First-principles data

Calculations on vanadium(III) phosphate (Pnma) with r²SCAN+U yield a C44 of 89.7 GPa, a C55 of 61.6 GPa and a C66 of 70.4 GPa. Calculations on Ba2La2Cu2Ti2O11 (P4/mmm) with r²SCAN yield a C11 of 296 GPa, a C12 of 115 GPa, a C13 of 85.4 GPa, a C33 of 193 GPa, a C44 of 71.4 GPa and a C66 of 110 GPa. With r²SCAN, we obtain for chalcopyrite-type zinc silicon phosphide a C11 of 149 GPa, a C12 of 62.3 GPa, a C13 of 67.9 GPa, a C33 of 148 GPa, a C44 of 77.6 GPa and a C66 of 75.2 GPa. With r²SCAN, we obtain for Ni2ZnGe (P4/mmm) a C11 of 273 GPa, a C12 of 86.1 GPa, a C13 of 167 GPa, a C33 of 182 GPa, a C44 of 87.8 GPa and a C66 of 21.7 GPa. With r²SCAN, we obtain for Ta6W5Mo (Immm) a C11 of 349 GPa, a C12 of 193 GPa, a C13 of 221 GPa, a C22 of 376 GPa, a C23 of 193 GPa and a C33 of 348 GPa. With r²SCAN, we obtain for SrGa2(P2O7)2 (P-1) a C24 of 16.3 GPa, a C25 of -16.8 GPa, a C26 of 9.0 GPa, a C34 of -14.0 GPa, a C35 of -0.8 GPa and a C36 of 15.6 GPa. With r²SCAN, we obtain for Ti4InGeN2 (P-6m2) a C11 of 262 GPa, a C12 of 88.0 GPa, a C13 of 127 GPa, a C33 of 278 GPa and a C44 of 115 GPa. Calculations on BaPb2O2Te (P21/m) with r²SCAN+rVV10 yield a C11 of 43.1 GPa, a C12 of 22.8 GPa, a C13 of 13.3 GPa, a C22 of 92.1 GPa, a C23 of 20.1 GPa and a C33 of 54.0 GPa. Calculations on MnTeO4 (P2/c) with r²SCAN+U yield a C11 of 202 GPa, a C12 of 105 GPa, a C13 of 111 GPa, a C22 of 195 GPa, a C23 of 89.1 GPa and a C33 of 280 GPa. With r²SCAN, we obtain for YCoIrSi2 (I-4m2) a C11 of 300 GPa, a C12 of 124 GPa, a C13 of 102 GPa, a C33 of 284 GPa, a C44 of 114 GPa and a C66 of 133 GPa. With r²SCAN+rVV10, we obtain for HgAsP (C2) a C11 of 103 GPa, a C12 of 8.8 GPa, a C13 of 34.6 GPa, a C22 of 107 GPa, a C23 of 8.6 GPa and a C33 of 34.4 GPa. Calculations on Ca2FeRhO6 (P-1) with r²SCAN+U yield a C11 of 239 GPa, a C12 of 135 GPa, a C13 of 135 GPa, a C22 of 285 GPa, a C23 of 132 GPa and a C33 of 234 GPa. Calculations on Sr2PtAu (Amm2) with r²SCAN yield a C44 of 22.0 GPa, a C55 of 28.8 GPa and a C66 of 31.5 GPa. With r²SCAN+rVV10, we obtain for niobium triselenide (P21/m) a C44 of 33.3 GPa, a C55 of 25.1 GPa, a C66 of 18.9 GPa, a C15 of 2.6 GPa, a C25 of 5.1 GPa and a C35 of 15.9 GPa. Calculations on Y8GeTe3Se3 (R-3m) with r²SCAN+rVV10 yield a C11 of 116 GPa, a C12 of 35.2 GPa, a C13 of 48.0 GPa, a C33 of 99.9 GPa, a C44 of 51.0 GPa and a C14 of -18.9 GPa. Calculations on Zr2N2S (P63/mmc) with r²SCAN yield a C11 of 281 GPa, a C12 of 150 GPa, a C13 of 101 GPa, a C33 of 274 GPa and a C44 of 82.1 GPa. Calculations on TaRuPt2 (P4/mmm) with r²SCAN yield a C11 of 448 GPa, a C12 of 226 GPa, a C13 of 220 GPa, a C33 of 457 GPa, a C44 of 189 GPa and a C66 of 192 GPa. Calculations on orthorhombic barium germanate with r²SCAN yield a C44 of 17.9 GPa, a C55 of 23.7 GPa and a C66 of 41.8 GPa. With r²SCAN, we obtain for SrRuF6 (C2) a C46 of 6.3 GPa. With r²SCAN, we obtain for Fe3GaSn2 (P6/mmm) a C11 of 205 GPa, a C12 of 81.4 GPa, a C13 of 39.7 GPa, a C33 of 228 GPa and a C44 of 50.4 GPa. Calculations on LiAsSe2 (Cc) with r²SCAN yield a C46 of 0.1 GPa. With r²SCAN, we obtain for Na3Cd2IrO6 (C2/m) a C11 of 181 GPa, a C12 of 83.9 GPa, a C13 of 49.4 GPa, a C22 of 186 GPa, a C23 of 46.5 GPa and a C33 of 131 GPa. Calculations on CaYPt (Pnma) with r²SCAN yield a C11 of 76.0 GPa, a C12 of 44.8 GPa, a C13 of 45.3 GPa, a C22 of 79.2 GPa, a C23 of 59.2 GPa and a C33 of 98.5 GPa. Calculations on β-thorium tetrachloride with r²SCAN+rVV10 yield a C11 of 113 GPa, a C12 of 17.8 GPa, a C13 of 23.1 GPa, a C33 of 43.7 GPa, a C44 of 17.2 GPa and a C66 of 12.0 GPa.